First-principles data

monoclinic BiSbTe2Se2 (C2/m), (2+2) SL | WC (remark: doubtful: the gap is so narrow that the bands may be inverted) | m_h* (harmonic average over directions): 0.132 m_0
TiFe2Al (P4/mmm) | RPA@PBEsol (remark: doubtful: it includes the strain energy of another functional's geometry) | enthalpy of formation: -0.3 eV/atom